{"compound": "wurtzite tin monocarbide", "space_group": "P63mc", "method": "PET-MAD-S 1.6 (machine-learned potential)", "volume [Å³ per atom]": 16.1}
{"compound": "BaYFe4O7", "space_group": "I-4", "method": "DFT (PBEsol)", "density [g/cm³]": 5.371, "mean distance to the nearest neighbour [Å]": 2.014, "lattice constant a [Å]": 6.192, "lattice constant c [Å]": 9.058, "mean distance from the Y site to its 6 nearest neighbours [Å]": 2.227}
{"compound": "Fr3Rb2AgSbP", "space_group": "R3m", "system": "on the lattice of Fr3K2AgSbP", "method": "DFT (PBEsol)", "hole mass (harmonic mean over directions) [m_e]": 0.856}
{"compound": "yttrium scandium indium nitride (YSc2In2N5)", "space_group": "I4/mmm", "method": "DFT (PBEsol)", "hole mass (harmonic mean over directions) [m_e]": 0.318}
{"compound": "Pb3ZrTi2O9", "space_group": "Pm", "method": "r2SCAN meta-GGA", "volume [Å³ per atom]": 13.4}
{"compound": "hafnium zirconium palladium germanide (Hf3ZrPd4Ge4)", "space_group": "Pm", "system": "under biaxial strain of +1% in the (001) plane, other dimensions fixed", "method": "HSE06 hybrid DFT", "calculated band gap [eV]": 0.00}
{"compound": "lead cadmium tin telluride (Pb2CdSnTe4)", "space_group": "Cccm", "system": "uniaxial strain ε = +0.8% along [100]", "method": "DFT (PBEsol)", "calculated band gap [eV]": 0.00}
{"compound": "Mo4CoRh intermetallic", "space_group": "F-43m", "method": "HSE06 hybrid DFT", "net magnetic moment [μB per atom]": 0.30}
{"compound": "SnBiS", "space_group": "C2/m", "system": "at 3 GPa", "method": "r2SCAN meta-GGA", "density of states within about 0.2 eV of the Fermi level [states/eV per atom]": 0.207}
{"compound": "Sc4SiGe3", "space_group": "P-1", "system": "ordered P-1 structure with 25% unlike-atom pairs", "method": "r2SCAN meta-GGA", "density of states within about 0.4 eV of the Fermi level [states/eV per atom]": 0.479, "energy relative to the Cm order [meV/atom]": -1.836}
{"compound": "hafnium zirconium nitride (Hf5ZrN2)", "space_group": "C2", "method": "DFT (PBEsol)", "volume [Å³ per atom]": 17.0}
{"compound": "GaB3N2P2", "system": "2D sheet, uniaxial strain of +2% in the sheet plane, transverse to the shortest primitive vector", "method": "HSE06 hybrid DFT", "remark": "doubtful", "electron affinity [eV]": 3.20}
{"compound": "strontium gold indium germanide (SrAuIn2Ge)", "space_group": "I4mm", "method": "DFT (PBEsol)", "density of states within about 0.2 eV of the Fermi level [states/eV per atom]": 0.261}
{"compound": "barium strontium cadmium telluride (Ba2SrCdTe4)", "space_group": "Imma", "system": "ordered Imma structure with 46% unlike-atom pairs", "method": "r2SCAN meta-GGA", "energy relative to the P2/m order [meV/atom]": 0.114}
{"compound": "magnesium copper chloride (MgCu2Cl6)", "space_group": "C2/m", "method": "r2SCAN+rVV10", "remark": "doubtful: the gap is so narrow that the bands may be inverted", "mean electron effective mass [electron masses]": 2.45}
{"compound": "U2PdC2", "space_group": "I4/mmm", "method": "DFT (PBEsol)", "elastic constant C13 [GPa]": 128.4, "elastic constant C33 [GPa]": 276.6, "elastic constant C44 [GPa]": 44.89, "Poisson's ratio (Hill average)": 0.380, "longitudinal speed of sound in a polycrystal [km/s]": 4.132, "transverse speed of sound in a polycrystal [km/s]": 1.819}
{"compound": "Tm2O2Se (thulium oxide selenide)", "space_group": "P-3m1", "method": "SevenNet-l3i5 (machine-learned potential)", "volume [Å³ per atom]": 16.7}
{"compound": "Pd2CuSn intermetallic", "space_group": "P4/mmm", "method": "DFT-LDA", "formation energy [eV per atom]": -0.39}
{"compound": "m-Nb12O29", "system": "under biaxial strain of +1.6% in the (100) plane, other dimensions fixed", "method": "r2SCAN meta-GGA", "density of states within about 0.4 eV of the Fermi level [states/eV per atom]": 0.177, "energy relative to the unstrained cell [meV/atom]": 8.922, "mean in-plane stress, positive in tension [GPa]": 6.036}
{"compound": "GaBN2", "space_group": "P3m1", "system": "(0001) biaxial strain, ε = -2%", "method": "DFT-LDA", "volume [Å³ per atom]": 8.1}
{"compound": "Pd4Ni4Si3Ge", "space_group": "I4mm", "method": "DFT (PBEsol)", "formation energy [eV per atom]": -0.67}
{"compound": "titanium aluminum oxide (Ti6Al2O)", "space_group": "P-3m1", "system": "under 9 GPa pressure", "method": "DFT (PBEsol)", "volume [Å³ per atom]": 13.8}
{"compound": "MgCl2 (magnesium dichloride)", "system": "2D sheet, biaxial in-plane strain ε = -0.5%", "method": "WC", "remark": "doubtful: the differences between the cells may be largely numerical noise or rounding", "mean electron effective mass [electron masses]": 0.38}
{"compound": "Ti2Ga intermetallic", "space_group": "Cmcm", "method": "DFT-LDA", "remark": "doubtful: the average over energy may be far from the value at the Fermi level itself, and can even change the other way", "density of states within about 0.2 eV of the Fermi level [states/eV per atom]": 1.045}